Calculated properties

Compound, Symmetry, Functional, Formation energy [eV per atom]
OsTc, "P-6m2, No. 187", r2SCAN, -0.1
HgRb2TeS, "P21/m, No. 11", r²SCAN+rVV10, -0.9